Computed values

RPBE at r2SCAN's lattice predicts that the V_O–Si_Hf center in hafnon (hafnium orthosilicate) (charge +2, Cs symmetry, local vibrational mode: the 2nd highest of 5, mostly of atoms other than the defect's Si, in a phonon gap) (remark: its lab check passed, but had no case like this) has a vibrational wavenumber in the harmonic approximation using a cell with 96 sites of 830 cm-1.
r2SCAN+rVV10 gives the band of the torsion of OH bonded to Hf (one mode per cell) at the reacting site before the step Hf-O-H* + ZrCl4 → Hf-O-ZrCl3* + HCl (earlier: HfCl4 binds at O-H and loses Cl as HCl, then H2O replaces the grafted group's Cl with OH, releasing HCl (three times)) on (101)-oriented alpha-cristobalite SiO2 with 4.9 Q3 Si-OH surface sites per nm² (1.6 nm² cell) (remark: such values missed their lab check in r2SCAN+rVV10; less sure, as it couples to atoms that were held) a ν̃_harm of 429 cm-1 and a harmonic wavenumber with deuterium substituted for hydrogen of 327 cm-1.
r2SCAN+rVV10 predicts that the band of the scissor of SiH2 bonded to C and Ge (one mode per cell) at the reacting site after the step SiH3CH3(g) → SiH2CH3* + H* (at neighbouring atoms of two dimers in one row (bare Si and bare Ge)) on adsorbate-free Si(001)-(2x1) (2.4 nm² cell) (remark: the product may have lower forms) has a ν̃_harm of 936 cm-1 and a harmonic wavenumber with deuterium substituted for hydrogen of 687 cm-1.
HSE06 at r2SCAN's lattice predicts that the B_Hf defect in m-hafnium dioxide (charge 0, C1 symmetry, local vibrational mode: the 2nd highest of 3) (remark: its lab check passed, but had no case like this) has a ν_harm of 1170 cm-1.
RPBE at r2SCAN's lattice gives the Hf_Si–B_Si center in beta-trisilicon tetranitride (space group P63/m, no. 176) (charge 0, C1 but nearly Cs symmetry, local vibrational mode: the highest of 3, mostly of atoms other than the defect's B, in a phonon gap) (remark: its lab check passed, but had no case like this) a ν_harm of 821 cm-1.
HSE06 at r2SCAN's lattice predicts that the H_i–Al_Hf center in hafnium zirconate (HfZrO4) (space group Pc, no. 7) (polar orthorhombic phase, Hf and Zr in alternate (001) planes, charge 0, C1 symmetry, local vibrational mode: the 2nd highest of 2, a bend or wag of H across its bond to O) has a ν_harm of 1107 cm-1.
RPBE at r2SCAN's lattice gives the Si_Ga–Si_Ga center in indium gallium zinc oxide (InGaZnO4) (space group P2/m, no. 10) (Ga and Zn ordered in rows, charge +2, Ci but nearly C2h symmetry, local vibrational mode: the highest of 8) (remark: its lab check passed, but had no case like this) a ν_harm of 932 cm-1.
PBEsol at r2SCAN's lattice predicts that Be on Si's site next to interstitial H in 4H-SiC (space group P63mc) (4H polytype, charge -1, nearly C3v symmetry, local vibrational mode: the 2nd highest of 4, mostly of atoms other than the defect's H and Be, in a phonon gap) (remark: its lab check passed, but had no case like this) has a ν_harm of 700 cm-1.